* a-Si<sub>3</sub>N<sub>4</sub> with an areal density of 4.3 per nm² for NH<sub>2</sub> and 4.3 per nm² for NH, reaction [C2H3O2]* + HfCp(NMe2)3 → NMe2* + [C2H3O2]Hf(C5H5)(NMe2)2 (HfCp(NMe2)3 = (cyclopentadienyl)tris(dimethylamido)hafnium) at a full inhibitor layer of acetic acid (bound by AcOH + NH2* → C2H3O2* + NH3; 4.3 per nm²), 1.16 nm² supercell: rev-vdW-DF2//r²SCAN+rVV10 (remark: not checked against measurements; a higher saddle may lie on the way; its edge-sharing tetrahedra may be unusually reactive; one patch of a glass that a learned potential made; the slab has a lower form) E<sub>TS</sub> − E(separated reactants) 2.75 eV, E<sub>TS</sub> − E<sub>IS</sub>, with the adsorbed state as initial state (IS) 3.51 eV
* C2H2 adsorbed on Al/Co-terminated CoAl(110): RPBE//rev-vdW-DF2 (remark: the same calculation in rev-vdW-DF2 missed its lab check) adsorption energy (negative values indicate binding) -2.31 eV, E<sub>f</sub> (vs. CH<sub>4</sub>(g), H<sub>2</sub>(g)) 2.22 eV
* amorphous In-Ga-Zn oxide (In:Ga:Zn = 1:3:2), Zn atom (bonded to 4 O at 1.93 to 2.04 Å), defect-free, quenched sample 1: r²SCAN with semicore states (remark: such values missed their lab check; a learned potential made the glass) ⁶⁷Zn quadrupole coupling C_Q (eQV_zz/h) 33.6 MHz
* otherwise clean silicon (001)-(2×1) surface, reaction Ga(C2H5)2* → GaC2H5* + H* + C2H4(g) (β-hydride elimination; the group's β H atom goes to a surface Si atom that is three or more bonds from its site) at the two atoms of one dimer (Si-Ga(C2H5)2 and Si-H), 2.36 nm² surface cell: RPBE//r²SCAN+rVV10 (remark: not checked against measurements; the initial surface has a lower form; the surface rearranged as it relaxed) overall reaction energy, products separated -0.30 eV, surface reaction energy excluding product desorption -0.31 eV
* amorphous In-Ga-Zn oxide (In:Ga:Zn = 2:1:2), Zn atom (bonded to 4 O; 3.54 Å from the defect) at an O vacancy holding one H (charge +1; as H on metal; the missing O was bonded to 1 In, 1 Ga and 2 Zn; nearest metals Zn at 2.0 Å, Zn at 2.0 Å, Ga at 2.2 Å, In at 2.9 Å and Zn at 3.1 Å): LAK on r²SCAN geometries (remark: such values missed their lab check; a learned potential made the glass; includes a lasting rearrangement of the glass) ⁶⁷Zn quadrupole coupling C_Q (eQV_zz/h) -29.8 MHz
* gas-phase DEA channel InCl(OH) + e⁻ → InCl + OH⁻: ωB97M-V//ωB97X-D3(BJ) (remark: not checked against measurements) thermochemical threshold E<sub>th</sub>(0 K) -0.09 eV
* splitting of a free CHF<sub>2</sub>CF<sub>2</sub>CH<sub>2</sub>F molecule into neutral CHF<sub>2</sub>CF<sub>2</sub>CHF and H fragments, parent molecule: 1,1,2,2,3-pentafluoropropane: PBE0-D3(BJ)//ωB97X-D3(BJ) (remark: not checked against measurements) energy required to break the bond at T = 0 K 4.10 eV
* nitrogen substituting for oxygen in amorphous indium gallium zinc oxide (In:Ga:Zn = 3:1:2), O site with d(O–Ga) = 1.80 Å and d(O–In) = 2.07, 2.24 Å in the defect-free cell, ε<sub>F</sub> at CBM, μ = ½E(N<sub>2</sub>) and ½E(O<sub>2</sub>): HSE (remark: a learned potential made the glass; not checked against measurements, and a related check on crystals missed; one site in one model) formation energy in charge state +1 4.73 eV, formation energy in charge state -1 4.11 eV
* bismuth iodide Bi<sub>4</sub>I in C2/m, r2SCAN-relaxed structure, b < c < a: GGA-PBEsol (remark: without dispersion, so weakly bound layers or chains may lie too far apart) ρλ product (constant mean free path, from the direction-averaged conductivity) 56.9 ×10⁻¹⁶ Ω m²
* iridium (Ir) in Fm-3m, Mg on Ir's site at the top of the slip by 1/6[11-2] on (111): r²SCAN (remark: not checked against measurements) E<sub>seg</sub> at the site nearest the fault plane, negative for binding -0.151 eV, Δγ per 1% of sites (dilute random solution estimate) -7.8 mJ/m²
* SiN on Co/Si-terminated CoSi(100): rev-vdW-DF2 (remark: this method missed its lab check) formation energy (gas-phase references: NH<sub>3</sub>, SiH<sub>4</sub>, H<sub>2</sub>) -0.09 eV
* AlH<sub>2</sub>I(a) → AlHI(a) + H(a) on the Mo(110) facet: r²SCAN+rVV10//rev-vdW-DF2 (remark: the same calculation in rev-vdW-DF2 missed its lab check; a bond is so stretched that an adsorbate may be little more than its pieces) activation barrier relative to the adsorbed reactant 0.06 eV
* amorphous Al2O3 with 7.2 OH per nm², reaction [C11H19O2]* + Mo(CO)6 → [C11H19O2]Mo(CO)5* + CO at a full inhibitor layer of 2,2,6,6-tetramethyl-3,5-heptanedione (enol) (bound by Hthd + OH* → C11H19O2* + H2O; 1.8 per nm²), less one molecule per cell,, 1.11 nm² cell, gas at 10 Pa: transition-state theory on rev-vdW-DF2//r²SCAN+rVV10 (remark: not checked against measurements; one patch of a glass that a learned potential made; the slab has a lower form; with estimated vibrations) log10 of the forward rate constant from the adsorbed state (s⁻¹) at 250 °C -5.5
* freestanding (11-20)-oriented film of wurtzite AlN (P63mc, 10 cation layers thick), with 3 adsorbed H<sub>2</sub>O per face in a 27 Å² surface unit cell: one-shot HSE06 on r²SCAN+rVV10 orbitals and geometries (remark: this method missed its lab check; sensitive to the arrangement of H; the k-mesh can miss a band edge) mean bulk-based ionization potential (IP) of the top and bottom surfaces 6.77 eV
* (010)-oriented β-Ga<sub>2</sub>O<sub>3</sub> with a hydroxylated surface (terminal OH: 5.8 × 10¹⁴ cm⁻², bridging OH: 5.8 × 10¹⁴ cm⁻²), N atom (in C6H6N; bonded to H and C, and to Ga of the surface) of the adsorbed product of the step OH* + aniline → NHPh* + H2O, adsorption density 0.73 nm⁻²: HSE06 ΔSCF on r²SCAN+rVV10 geometries (remark: its lab check passed, but had no case like this; the product may have lower forms) N 1s BE (vs. E<sub>vac</sub> of the adsorbate-free surface, one-point calibration to experiment) 402.38 eV
* initially bare TiN(100) in which 2.8 N per nm² have been substituted by O, removal of one surface atom as TiO2(g), 0.71 nm² surface cell: RPBE//r²SCAN+rVV10 (remark: not checked against measurements; an upper bound) ΔE<sub>rem</sub> (minimum over sites found, any ligands supplied by the surface) 8.16 eV
* amorphous In-Ga oxide (In:Ga = 3:1), In atom (neighbours O at 2.07, 2.14, 2.23, 2.25 and 2.30 Å; H at 1.77 Å; nearest metal In at 3.00 Å; 1.77 Å from the defect) at interstitial H (charge -1; as H on metal; nearest metals In at 1.8 Å, In at 2.2 Å, In at 2.5 Å, In at 3.0 Å and In at 3.1 Å): LAK on r²SCAN geometries (remark: such values missed their lab check, which had only other elements; a learned potential made the glass; usually not the lowest form at this charge) ¹¹⁵In nuclear quadrupole coupling constant (C_Q) -332 MHz, quadrupole asymmetry parameter η 0.50
* amorphous In-Ga-Zn oxide (In:Ga:Zn = 2:1:1), O atom (bonded to 3 In and 1 Zn; 2.73 Å from the defect) at interstitial H (charge -1; as H on metal; nearest metals In at 1.7 Å, Zn at 2.3 Å, Ga at 3.0 Å, In at 3.4 Å and In at 3.4 Å): r²SCAN (remark: such values missed their lab check; a learned potential made the glass; usually not the lowest form at this charge) nuclear quadrupole coupling constant C_Q of ¹⁷O 3.23 MHz, quadrupole asymmetry parameter η 0.56
* one He atom on free-standing monolayer h-BN with a four-atom hole (one N and its three neighbours) whose 6 rim atoms are replaced by O: r²SCAN+rVV10 (remark: r2SCAN+rVV10 missed its lab check on the few such cases measured) energy of the penetration transition state with respect to the free gas 0.090 eV, ΔE<sub>ads</sub> in the physisorption well (negative when bound) -0.021 eV, diffusion barrier through the sheet, starting from the physisorption site 0.111 eV
* low quartz (silicon dioxide), interstitial iron, net magnetization 3 μB (q = -1), 2 μB (q = -2), metastable geometry for q = -2: HISS (remark: one vibration describes it poorly; such values missed their lab check) Huang–Rhys factor S for relaxation in charge state -1 from the geometry of charge state -2 41, ħΩ (charge -1, -1/-2 configuration coordinate) 31 meV, ħΩ (charge -2, -1/-2 configuration coordinate) 30 meV, emission linewidth at 0 K for hole capture by the -2 charge state 0.50 eV
* zirconium (Zr) in P6<sub>3</sub>/mmc, Si on Zr's site at the I2 stacking fault on (0001): r²SCAN (remark: not checked against measurements) E<sub>seg</sub> at the site nearest the fault plane, negative for binding -0.395 eV
* non-crystalline In–Ga–Zn oxide with [In]:[Ga]:[Zn] = 1:2:1, Ga atom (bonded to 4 O; 3.54 Å from the defect) at an O vacancy holding one H (charge +1; as H on metal; the missing O was bonded to 3 Ga; nearest metals Ga at 1.7 Å, Ga at 2.7 Å, Zn at 3.2 Å, Ga at 3.3 Å and Zn at 3.5 Å): r²SCAN (remark: not checked against measurements; a learned potential made the glass; without the cell's charged background, about 0.2 eV higher per unit of positive charge; with the core hole its sign may differ) initial-state contribution to the Ga 1s binding energy shift from the average over Ga atoms in the defect-free film -0.07 eV, initial-state ΔBE(Ga 1s) vs. the same atom without the defect 0.20 eV
* amorphous In-Ga-O with In:Ga = 1:5, O atom (bonded to 3 Ga; 3.97 Å from the defect) at an O vacancy (charge +2; the missing O was bonded to 3 Ga; nearest metals Ga at 2.0 Å, Ga at 2.2 Å, Ga at 2.3 Å, Ga at 3.2 Å and Ga at 3.9 Å): r²SCAN (remark: such values missed their lab check; a learned potential made the glass) nuclear quadrupole coupling constant C_Q of ¹⁷O 4.97 MHz, quadrupole asymmetry parameter η 0.24
* amorphous In-Ga-Zn oxide (In:Ga:Zn = 5:1:6), O atom (bonded to 2 In and 2 Zn at 2.01 to 2.17 Å), defect-free, quenched sample 1: r²SCAN with semicore states (remark: such values missed their lab check; a learned potential made the glass) nuclear quadrupole coupling constant C_Q of ¹⁷O 2.82 MHz
* amorphous Ti<sub>42</sub>C<sub>17</sub>N<sub>41</sub> with one added In atom, largest-void insertion with ionic relaxation, mean of the per-site values: RPBE on r²SCAN geometries (remark: the same calculation in r2SCAN missed its lab check; a learned potential made the glass; other atoms move most in some hops; single hops understate the barrier to diffusion) migration barrier of the lowest-energy single hop, relative to its starting site 0.94 eV, saddle-point energy of the lowest-barrier hop relative to bulk In 2.61 eV
* clean (0001) surface of ruthenium, reaction [C4H7O]* + Hf(NMe2)4 → NMe2* + [C4H7O]Hf(NMe2)3* (Hf(NMe2)4 = tetrakis(dimethylamido)hafnium) at a full inhibitor layer of butanal (bound by butanal → C4H7O* + ½ H2; 3.8 per nm²), 1.57 nm² supercell: r²SCAN+rVV10 (remark: not checked against measurements; from a constrained structure, not a true saddle) E<sub>TS</sub> − E(separated reactants) 0.43 eV, E<sub>TS</sub> − E<sub>IS</sub>, with the adsorbed state as initial state (IS) 1.20 eV
* gas-phase dissociative ionization e⁻ + GeMe2(NH2)2 → GeMe(NH2)2⁺ + CH3 + 2 e⁻: B2GP-PLYP-D3(BJ)//ωB97X-D3(BJ) (remark: not checked against measurements) thermochemical threshold E<sub>th</sub>(0 K) 9.12 eV
* gas-phase dissociative attachment (e + NbF<sub>4</sub>(NCO) → NCO + NbF<sub>4</sub>⁻): PBE0-D3(BJ)//ωB97X-D3(BJ) (remark: not checked against measurements) thermochemical threshold E<sub>th</sub>(0 K) 2.46 eV
* Al<sub>0.25</sub>Ga<sub>0.75</sub>N with Si<sub>3</sub>N<sub>4</sub> films on its polar faces, N vacancy (charge 0; spin moment 1 μB; 3.4 Å into the amorphous Si3N4 from the interface at the metal face (0001) of Al0.25Ga0.75N; nearest its centre are Si at 1.7 Å, Si at 1.8 Å and Si at 1.8 Å) in a stack: PBEsol on HSE06 geometries (remark: atoms' shifts narrowly missed their lab check; one small model of the interface) change in initial-state N 1s binding energy caused by the defect at one atom 2.8 Å from its centre 0.25 eV, initial-state ΔBE(N 1s) due to the defect (avg. of 2 atoms, 2.9 Å from defect center) 0.03 eV, change in initial-state N 1s binding energy caused by the defect at one atom 3.1 Å from its centre 0.03 eV, change in initial-state N 1s binding energy caused by the defect at one atom 3.3 Å from its centre 0.22 eV, initial-state contribution to the defect-induced N 1s binding-energy shift ΔE<sub>B</sub> of an individual atom 3.4 Å from the defect center (algebraically lower of 2 distinct shifts at that distance) -0.72 eV, defect-induced N 1s core-level binding energy shift (initial-state approximation, single atom at 3.4 Å from the defect centre, higher-valued of 2 groups there) 2.25 eV
* gas-phase reaction Zn(OtBu)2 → Zn(OH)(OtBu) + Me2C=CH2: CCSD(T)//PBE0-D3(BJ) (remark: not checked against measurements) reaction enthalpy at 298 K 63.7 kJ mol⁻¹
* gas-phase reaction SiH2Cl2 + H2O → SiH2Cl(OH) + HCl: PBE0-D3(BJ) reaction enthalpy at 298 K -2.8 kJ mol⁻¹, entropy of reaction at 298 K and 1 bar 6 J/(mol K)
* hydrogenated amorphous silicon nitride (SiN:H) with 20% H (modelled as Si44N62H26), one CO molecule, at one cell's bottleneck, in a ring of 9 Si and 9 N atoms, centred 1.87 Å from the nearest atom of the undisturbed glass, closest contact C to H 1.84 Å: r²SCAN+rVV10 (remark: the glass is a bond-switching model; for the intact gas, which may also react with the glass) hop length d over the migration barrier 2.2 Å, largest shift in position of a glass atom from before to after the hop 1.5 Å, energy barrier for that single jump from its higher-energy side at coarser settings 0.07 eV, hopping barrier for that one jump from its deeper minimum, using coarser settings 0.45 eV